When monoclinic Mg4Zn4TeSSe6 (Cm, no. 8) is calculated with vdW-DF2 (remark: doubtful: it includes the strain energy of another functional's geometry), the mixing enthalpy with respect to R3m Mg2Zn2SSe3 and R3m Mg2Zn2TeSe3 is 0.172 meV atom⁻¹.